substitutional C on the Si site near the interface of SiO2 on the polar faces of 4H-SiC, model 3 (amorphous SiO2 on 4H-SiC(0001) (Si face), interface no. 1, 4.1 Å from the interface into the SiO2, site with 4 O nearest neighbours) was studied in HSE06 (remark: one site in one model; one charge is only metastable; includes a wider rearrangement of the stack; this method missed its lab check), where its thermodynamic charge-state transition energy (+1/0) measured from the valence band top of 4H-SiC equals -1.21 eV, its +1/0 transition level below the CBM of 4H-SiC equals 4.34 eV, its +1/0 CTL referenced to the VBM of amorphous SiO2 equals 1.43 eV and its E_CBM(a-SiO2) − ε(+1/0) equals 6.04 eV.